Computed values

Crystal, Symmetry, Theory, p-type dopability limit above the valence band edge [eV], n-type doping limit below the conduction band minimum [eV]
chalcopyrite-type BeP2Si, -, "the study of doping limits (r²SCAN, against HSE06's band edges)", 0.00, -0.36
Ag2HgSe4Sn, "I-4, tetragonal", "the study of doping limits (r²SCAN+rVV10, against HSE06's band edges)", 0.26, -0.15